Li_i in amorphous Si4O5N2, lowest-energy site per supercell, averaged over supercells by DD-PBE0 on r2SCAN geometries (remark: not checked against measurements; a learned potential made the glass; charge or spin leaves the guest in some cells) => charge-state transition level (+/0) referenced to the VBM 4.57 eV
amorphous indium gallium zinc oxide (In:Ga:Zn = 4:2:3 in atomic ratio) with interstitial oxygen, averaged over sites by HISS (remark: a learned potential made the glass; not checked against measurements, and a related check on crystals missed) => charge-state transition level (0/2-) under the CBM 1.14 eV, charge-state transition level (0/2-) referenced to the VBM 2.01 eV
the gas-phase reaction [InMe2(OH)]2 → 2 InMe2(OH) by r2SCAN-D4//PBE0-D3(BJ) (remark: not checked against measurements) => ΔH_diss(298 K) 201.0 kJ mol⁻¹
dried amorphous SiO2, with strained, exposed Si and 1.4 free OH per nm², O atom (bonded to C and Si, and to Si of the surface; O-C 1.44 Å, O-Si 1.92 Å, O-surface Si 1.75 Å) of intact adsorbed Si(nPr)(OMe)3, coverage 0.69 per nm² by r2SCAN ΔSCF on r2SCAN+rVV10 geometries (remark: its lab check passed, but had no case like this; one small patch, and a learned potential made the glass; the surface is metastable, as it has a lower form) => binding energy E_b of the oxygen 1s level with respect to the vacuum level of the surface without adsorbates (calibrated to one measured line) 539.43 eV, O 1s CLS relative to the substrate component 1.26 eV, initial-state term of ΔE_B(O 1s) relative to the substrate line 1.50 eV, ΔBE_final(O 1s) vs. substrate peak -0.24 eV
amorphous indium zinc oxide with an atomic In:Zn ratio of 5:1, In atom (neighbours O at 2.01, 2.11, 2.12, 2.14 and 2.21 Å; nearest metal In at 3.15 Å; 5.15 Å from the defect) at an O vacancy (charge +1; the missing O was bonded to 1 In and 2 Zn; nearest metals Zn at 1.8 Å, In at 2.0 Å, Zn at 2.3 Å, In at 3.1 Å and In at 3.6 Å) by LAK on r2SCAN geometries (remark: a learned potential made the glass; it may ionize in a larger cell; this form is never the stable one in HSE06) => s-orbital spin population in the atom's PAW sphere 0.002 electrons, p component of the local spin magnetization in the PAW sphere 0.002 electrons, d component of the site-projected spin magnetisation (PAW sphere) 0.001 electrons
Si(nPr)Cl3 adsorbed on 4H-SiC(0001), with one OH on each top Si atom, adsorbed without dissociation, 1.02/nm² by r2SCAN+rVV10 (remark: not checked against measurements; an idealized termination) => E_slab+ads − E_slab − E_ads,free -0.55 eV
the reaction CH3Br* → CH3* + Br* on N-terminated ε-TaN(10-11) by optB88-vdW//rev-vdW-DF2 (remark: the same calculation in rev-vdW-DF2 missed its lab check) => activation barrier relative to the adsorbed reactant 0.19 eV, apparent activation energy relative to the gas-phase reactant -1.14 eV
amorphous In-Ga-Zn oxide (In:Ga:Zn = 1:3:2), metal atom (of those within 4 Å) whose 1s level changes most at an O vacancy (charge +2) by HSE06 on r2SCAN geometries (remark: such values missed their lab check; a learned potential made the glass; some sites include a lasting rearrangement of the glass) => arithmetic mean of the unsigned ⁷¹Ga quadrupole couplings C_Q (eQV_zz/h) at 7 such gallium sites 37.4 MHz, minimum magnitude of C_Q(⁷¹Ga) over 7 such Ga sites 19.4 MHz, largest magnitude of the ⁷¹Ga quadrupole coupling constant C_Q over 7 sites where the metal is Ga 65.6 MHz, site-to-site variation (1σ) in the magnitude of the ⁷¹Ga nuclear quadrupole coupling constant C_Q among 7 gallium sites 17.5 MHz
amorphous indium gallium oxide with an atomic In:Ga ratio of 2:1, O atom (bonded to 3 In and 1 Ga; 3.13 Å from the defect) at interstitial H (charge +1; as a hydroxyl; nearest metals In at 2.6 Å, In at 2.6 Å, In at 2.9 Å, In at 3.2 Å and Ga at 3.4 Å) by r2SCAN meta-GGA (remark: not checked against measurements; a learned potential made the glass; without the cell's charged background, about 0.2 eV higher per unit of positive charge; with the core hole its sign may differ) => initial-state O 1s core-level binding energy shift relative to the O average in the defect-free film -0.06 eV, initial-state O 1s core-level shift (CLS) from the same atom's binding energy in the pristine structure -0.05 eV
gaseous GaH2(OH) by PBE0-D3(BJ) => electric dipole moment 1.50 D, E_HOMO -8.58 eV, calculated frontier orbital energy gap 7.33 eV, E_ZPVE 70.8 kJ mol⁻¹, standard molar entropy S°_m(298 K) 263 J/(mol K), harmonic wavenumber of the strongest infrared band 682 cm-1
clean TiN (100) facet, reaction [C2H6N]* + Ru(dmbd)(CO)3 → [C2H6N]Ru(dmbd)(CO)2* + CO (Ru(dmbd)(CO)3 = tricarbonyl(2,3-dimethylbutadiene)ruthenium) at a full inhibitor layer of bis(dimethylamino)dimethylsilane (bound by SiMe2(NMe2)2 → SiC4H12N* + C2H6N*; 1.1 per nm²), surface cell area 1.78 nm² by r2SCAN+rVV10 (remark: not checked against measurements; its electronic state is in doubt) => reaction energy with the products still adsorbed, referenced to the separated reactants 0.54 eV
moly disilicide [I4/mmm], niobium incorporated on the molybdenum sublattice by RPBE (remark: not checked against measurements) => E_f − E_f,min for Nb sites, Mo-rich limit bounded by zero native defect formation energy 1.11 eV, E_f − E_f,min for Nb sites, Si-rich limit bounded by zero native defect formation energy 0.00 eV, E_f − E_f,min for Nb sites at mid-range chemical potentials 0.00 eV
Ge DB with Ge_2O backbonding near the GeO2/Ge(001) interface, 0.9 Å into the Ge from interface 1, total charge +1, reaction: Ge-H + H in a bond of the channel → bare Ge + H2 by r2SCAN meta-GGA (remark: one path at one site in one model; not checked against measurements) => IS energy vs. isolated DB⁰ + H2(g) + h⁺ at the Ge VBM 0.38 eV, energy of the final state with respect to the bare neutral dangling bond, a free H2 molecule and a hole at the germanium valence band maximum 0.45 eV
bare m-HfO2(001) surface, ordered monolayer of the carboxylic acid C7H6O2 (R-COOH → RCOO* + H*, R = phenyl, H* on a surface anion), coverage 3.79 molecules nm⁻², 2 per surface cell by rev-vdW-DF2 (remark: not checked against measurements; includes a rearrangement of the surface) => energy of reaction per attached molecule starting from the unfunctionalised substrate and the gas (negative if downhill) -2.69 eV, ΔE_rxn per unit area (vs uncoated surface + gas, negative if exothermic) -10.2 eV/nm²
[Fe(H2O)6]³⁺(aq) + C6H5O3⁻(aq) ⇌ [Fe(C6H5O3)(H2O)4]²⁺(aq) + 2 H2O, ligand, in any protonation state: maltolate by ωB97M-V/SMD//B3LYP-D4 with 12 explicit outer waters (remark: this method missed its lab check; the method's mean absolute error on like measurements is 1.8 log units) => log K for binding at 25 °C 14.3, Δ_rG⦵(25 °C) -81.5 kJ mol⁻¹
pair of oxygen atoms replacing neighboring selenium atoms on opposite faces of a free-standing 2H-phase WSe2 monolayer by HSE06 hybrid DFT (remark: not checked against measurements) => formation enthalpy of the neutral defect with respect to O2(g) and Se(s) -2.97 eV
the gas-phase ion-pair formation e⁻ + Mo(OH)2 → Mo(OH)⁺ + OH⁻ + e⁻ by r2SCAN-D4//ωB97X-D3(BJ) (remark: not checked against measurements) => thermochemical threshold E_th(0 K) 10.34 eV
a-SiBCN (8 at.% H, Si28B24N54C8H10 supercell), reaction Si-N + H2O → Si-OH + H-N of one molecule with one Si-N bond, encounter complex before reaction at one 1.84 Å bond selected for a low-lying TS, attacked Si centre with 4 N ligands, departing N linked to 3 Si at 108° and 129° to that bond by r2SCAN+rVV10 (remark: the glass is a bond-switching model) => Bader charge on the attacked Si atom 3.07 e, Bader charge on the leaving N atom -2.27 e, QTAIM charge of the molecule's O atom -1.29 e, Bader charge of the transferred hydrogen 0.65 e
gas-phase silylation Al(CH3CH(CH3)O)(CH3)2 + Si2H6 → Al(CH3CH(CH3)O)(SiH3)(CH3) + SiH3CH3 by transition-state theory with Eckart tunneling on ωB97M-V//ωB97X-D3(BJ) (remark: not checked against measurements) => base-10 logarithm of the high-pressure-limit probability of reaction per collision at 100 °C -27.7, base-10 logarithm of the high-pressure-limit probability of reaction per collision at 200 °C -23.3, base-10 logarithm of the high-pressure-limit probability of reaction per collision at 300 °C -20.4, base-10 logarithm of the high-pressure-limit probability of reaction per collision at 400 °C -18.4
hydroxyl-terminated α-Al2O3(0001) at a bridging OH coverage of 15.3 nm⁻², In atom (bonded to 3 Cl, and to 2 O of the surface) of intact adsorbed InCl3, adsorbed at an areal density of 0.73/nm² by HSE06 ΔSCF on r2SCAN+rVV10 geometries (remark: its lab check passed, but had no case like this; its calibration, in a metal, may not carry over) => binding energy E_b of the indium 3d5/2 level with respect to the vacuum level of the surface without adsorbates (calibrated to one measured line) 449.37 eV
antipolar orthorhombic (Pbca) HfO2 co-doped with 12.5 cat.% La and 6.25 cat.% Mo, fully relaxed Hf26La4Mo2O64 supercell, one special quasi-random structure by r2SCAN+rVV10 (remark: not checked against measurements) => total energy relative to the ferroelectric orthorhombic phase (Pca21) 0.4 meV per formula unit
freestanding Hf0.5Zr0.5O2 membrane with (100) faces and 3 cation layers, derived from the monoclinic P21/c polymorph, alternating Hf/Zr atomic layers, clean surfaces by r2SCAN+rVV10 (remark: not checked against measurements; it may have no barrier to the lower form; only metastable) => interlayer separation Δz between cation planes 1 and 2 (plane 1 on the higher-vacuum-level side) 2.235 Å, interlayer separation Δz between cation planes 2 and 3 (plane 1 on the higher-vacuum-level side) 2.691 Å
Nb2AlC MAX phase [P63/mmc], single-crystalline, (0001) top surface, I ∥ [11-20], specularity parameter p = 0 at all surfaces by r2SCAN + a Boltzmann size-effect model (remark: not checked against measurements; its bulk resistivity comes from a calculation that missed its lab check) => thin-film resistivity at 295 K and 5 nm thickness 16.1 μΩ cm, thin-film resistivity at 295 K and 10 nm thickness 13.9 μΩ cm, thin-film resistivity at 295 K and 20 nm thickness 12.9 μΩ cm
aqueous cleavage of the In-O bond of [In(OH)3-OSi(OH)3]⁻ (a cluster model of a silicate of In) by HF with H3O⁺, 3 extra explicit H2O, [preassociated etchant] = 1 M, via initial coordination of the entering group to the metal by r2SCAN-D4/SMD//B3LYP-D4 (remark: this method missed its lab check; includes the metal's uptake of water; the metal may hold too few waters; forms with a further bridge, which can be much lower, were left out) => relative Gibbs energy of the pre-reactive complex (25 °C, separated reactants as zero) -85.2 kJ mol⁻¹, ΔG‡(TS1) vs. separated reactants (In–F formation, 25 °C) -69.5 kJ mol⁻¹, free-energy difference at 25 °C (first intermediate, with the bond intact and a non-water entering group attached to the metal, minus separated reactants) -107.1 kJ mol⁻¹, free energy at 25 °C of the second activated complex (2 hydrogen transfers) relative to the sum of the individual reactant free energies -91.3 kJ mol⁻¹, G(INT2) − G(separated reactants) at 25 °C (bond intact, new non-aqua ligand on the metal) -88.0 kJ mol⁻¹, free energy of the third transition state (In-O bond breaking) with respect to the isolated reactants at 25 °C -73.1 kJ mol⁻¹